r2SCAN+rVV10 gives CH4AgClN2S (Pbca) a formation energy of -0.37 eV per atom.
r²SCAN gives orthorhombic Ni4Sc3Ge2Si2 (Immm, orthorhombic) a formation energy of -0.85 eV per atom.
r²SCAN gives tetragonal Al5Ni2Ta (I4/mmm, tetragonal) a formation energy of -0.50 eV per atom.
r²SCAN predicts that monoclinic URbO3F (P2_1/m, monoclinic) has a formation energy of -3.21 eV per atom.
r²SCAN gives hexagonal In3ZnPt2Y3 (P-62m, hexagonal) a formation energy of -0.95 eV per atom.
Experimentally, MnF3 (C2/c) has a formation enthalpy of -261 kcal/mol (298.15 K). r2SCAN+U gives cubic MnF3 (Pm-3m, cubic) a formation energy of -2.75 eV per atom.
r²SCAN predicts that Y2MgIrO6 (P21/c) has a formation energy of -2.80 eV per atom.
r²SCAN gives trigonal ordered YPd2In0.5Al0.5 (P-3m1, trigonal) a formation energy of -0.90 eV per atom.
r²SCAN predicts that monoclinic In3ZnBa6 (P2_1/m, monoclinic) has a formation energy of -0.38 eV per atom.
r2SCAN+rVV10 predicts that Ca4NTe2 (I4/mmm) has a formation energy of -1.44 eV per atom.
r²SCAN gives Nd2Co5B2 (Cmcm) a formation energy of -0.18 eV per atom.
r²SCAN gives hexagonal GaCuZr (P-6m2, hexagonal) a formation energy of -0.51 eV per atom.
r²SCAN predicts that monoclinic SrPdSe2O6 (C2/c, monoclinic) has a formation energy of -1.39 eV per atom.
r2SCAN+rVV10 predicts that rhombohedral VTi4Te8 (R-3m, rhombohedral) has a formation energy of -0.76 eV per atom.
r2SCAN+U gives Sr2CePuO6 (P21/c) a formation energy of -3.44 eV per atom.
r²SCAN gives rhombohedral Pd3MgLi2O8 (R-3m, rhombohedral) a formation energy of -1.30 eV per atom.